compound	case	functional	remark	result
Ag(111) (clean surface)	ordered monolayer of the phosphonic acid C11H25O3P (R-PO(OH)2 → RPO3H* + ½ H2, R = undecyl), surface density 3.47 molecules per nm², 1 in each cell	r2SCAN+rVV10 on rev-vdW-DF2 geometries	this kind of calculation missed its lab check; such changes were mostly too negative	work function change upon coating -0.48 eV
perovskite BaZrO3 with 1 N_O and 1 F_O substitutions in 8 formula units	most stable configuration found, relaxed to zero stress, Pmm2, a_pc ≤ b_pc ≤ c_pc	LDA	not checked against measurements; its symmetry isn't settled; includes local shifts around the defects	average a-axis polar displacement of zirconium atoms 0.006 angstrom; mean Zr polar displacement ⟨u_b⟩ 0.000 angstrom; average polar displacement of Zr along c 0.000 angstrom; ionic polarisation using formal charges 0.9 μC cm⁻²
intermediate of the gas-phase reaction MoO2Br2 + Si(OH)3(Si(OH)3) → MoO2(Si(OH)3)Br + SiBr(OH)3	singlet, whose only reacting bonds are the old Si-Si and the new Si-Br, off the path; second reactant: a molecular model of an oxygen vacancy, which is an Si-Si bond; surface modeled: silica	ωB97M-V//ωB97X-D3(BJ)	not checked against measurements	relative enthalpy at 298 K (vs. separated reactants) -35.6 kJ mol⁻¹
clean 4H-SiC (11-20)	surface Si atom (bonded to 3 C, and to O of the adsorbate; 0.1 Å above the adsorbate-free surface's top heavy atom) beside reacted H2O (split into OH (on Si) and H (on C)), adsorbed at an areal density of 0.93/nm²	PBEsol ΔSCF on r2SCAN+rVV10 geometries	other products may be lower	binding energy E_b of the silicon 2p3/2 level with respect to the vacuum level of the surface without adsorbates (calibrated to one measured line) 105.36 eV; ΔE_B(Si 2p3/2) relative to the substrate line -0.21 eV
amorphous In-Ga oxide (In:Ga = 2:1)	O atom (bonded to 1 In and 3 Ga; 3.63 Å from the defect) at an O vacancy (charge 0; the missing O was bonded to 1 In and 2 Ga; nearest metals In at 1.8 Å, Ga at 1.8 Å, Ga at 2.7 Å, Ga at 3.0 Å and In at 3.6 Å)	r2SCAN	such values missed their lab check; a learned potential made the glass; the structure isn't a minimum in HSE06; it may ionize in a larger cell	¹⁷O quadrupolar coupling constant C_Q 4.08 MHz; asymmetry η_Q of the quadrupole coupling tensor 0.56
amorphous Ga-Zn oxide (Ga:Zn = 2:1)	O atom (bonded to 3 Ga; 3.14 Å from the defect) at an O vacancy (charge +2; the missing O was bonded to 2 Ga and 1 Zn; nearest metals Ga at 2.0 Å, Ga at 2.3 Å, Zn at 2.5 Å, Ga at 3.1 Å and Ga at 3.4 Å)	HSE06 on r2SCAN geometries	such values missed their lab check; a learned potential made the glass; includes a lasting rearrangement of the glass	¹⁷O quadrupolar coupling constant C_Q 6.36 MHz
initially bare Au(100), after adsorbing 11.9 H per nm²	removal of one surface atom as Au(g), 1.34 nm² cell	rev-vdW-DF2//r2SCAN+rVV10	not checked against measurements; an upper bound	removal energy at the easiest site found, with any ligands taken from the surface 4.00 eV
CH3CH2I* → CH2CH2I* + H* on Ir(111) already carrying 7.8 × 10¹⁴ CO/cm²	A = 1.03 nm²	rev-vdW-DF2	this method missed its lab check on clean surfaces' barriers; the layer rearranges into a higher form than its reference, and a lower one may exist; the barrier may be too high, as the path starts above the reactants' lowest state	reaction barrier measured from the adsorbed reactant 1.67 eV; E_a,rev (from separately adsorbed products) 1.05 eV
diffusion of the interstitial C along the coincidence interface of NiAl(110) with Ta-terminated WC-type TaN(0001)	13:20 coincidence cell, rotation angle 16.1°, TaN strained by 1.5% and -0.6%	r2SCAN	this method missed its lab check; an idealized interface	ΔE_seg (reference: same defect in bulk NiAl, negative = segregation favored) -3.01 eV
adsorbate-free Mo (110) facet	C atom (bonded to H, 2 C and Ru; one of 5 alike) of intact adsorbed RuCp2, adsorbed at an areal density of 0.89/nm²	RPBE ΔSCF on r2SCAN+rVV10 geometries	not checked against measurements; partly dissociated, with a bond stretched by over 18%	vacuum-referenced C 1s binding-energy shift (work function of the adsorbate-free surface added) vs. C bonded to H, 2 C and Ru in gas-phase bis(cyclopentadienyl)ruthenium -0.92 eV
interstitial O near the a-ZrO2/a-Al2O3 interface	2.7 Å into amorphous Al2O3 from interface 1, bonded to 1 Al + 1 O at charge +2 and to 2 Al + 1 Zr at charge -2	HSE06	one site in one model; its depth differs with its charge; this method missed its lab check	isotropic hyperfine coupling constant A_iso of the 17O nucleus with the most spin density, charge state -1 -56.3 MHz
SiMe3(NMe2) adsorbed on α-cristobalite SiO2(101) with 4.9 NH2 per nm²	coverage 0.61 per nm², intact	rev-vdW-DF2//r2SCAN+rVV10	not checked against measurements; the surface is metastable, as it has a lower form	E_ads (negative for stable adsorption) -0.61 eV